Computed values

## CsRbRe2N4F4 (C2)
PET-MAD-S 1.6 (machine-learned potential) results
remark: doubtful: the cell and its end members may not have kept one structure
energy of mixing from CsReN2F2 and RbReN2F2 in the C2/c structure: 3.074 meV/atom